1. Au2SO4 (aurous sulfate), 2D sheet: DFT (PBE) average in-plane Young's modulus of the sheet 28.48 N/m
2. MoS2, sheet: DFT (PBE) average in-plane Young's modulus of the sheet 124.5 N/m
3. PbBr2, sheet: PET-OMAD-S (machine-learned potential) average in-plane Young's modulus of the sheet 12.57 N/m
4. ZrS2 (zirconium disulphide), 2D sheet: DFT (PBE) average in-plane Young's modulus of the sheet 72.36 N/m
5. SnSe2, sheet: DFT (PBE) average in-plane Young's modulus of the sheet 56.11 N/m
6. PtS2 (platinum disulphide), 2D sheet: DFT (PBE) average in-plane Young's modulus of the sheet 81.59 N/m
7. VTe2 (vanadium(IV) telluride), 2D sheet: PET-OMat-S (machine-learned potential) average in-plane Young's modulus of the sheet 51.67 N/m
8. As, sheet: DFT-LDA (remark: doubtful: it relaxed to a cell whose proportions differ from the given one's by over 8%) average in-plane Young's modulus of the sheet 46.89 N/m
9. WMoSTe3, sheet: DFT (PBEsol) average in-plane Young's modulus of the sheet 101.3 N/m
10. SnSTe, 2D sheet: CHGNet 0.3.0 (machine-learned potential) average in-plane Young's modulus of the sheet 6.04 N/m
11. BAs (boron monoarsenide), 2D sheet: PET-OMat-S (machine-learned potential) average in-plane Young's modulus of the sheet 112.7 N/m
12. Ga2SeS, sheet: DFT (PBE) average in-plane Young's modulus of the sheet 70.49 N/m
13. InSe (indium(II) selenide), 2D sheet: r2SCAN meta-GGA average in-plane Young's modulus of the sheet 53.01 N/m
14. Sb2Te3 (diantimony tritelluride), 2D sheet: DFT-LDA average in-plane Young's modulus of the sheet 63.32 N/m
15. GaN, sheet: GFN1-xTB (tight binding) average in-plane Young's modulus of the sheet 59.51 N/m
16. VS2 (vanadium(IV) sulfide), 2D sheet: DFT (PBEsol) average in-plane Young's modulus of the sheet 96.09 N/m